Crystal  Case  Theory  Remark  Shortest bond length between an H atom of the adsorbate and an Hf atom of the surface [angstrom]  Largest change in B-H bond length on adsorption [angstrom]
B₂H₆/monoclinic HfO₂(1̄11) adsorption system, bare surface  undissociated, 0.76 molecules/nm²  r2SCAN+rVV10  at best metastable, as a reacted form is lower in r2SCAN+rVV10  2.32  0.013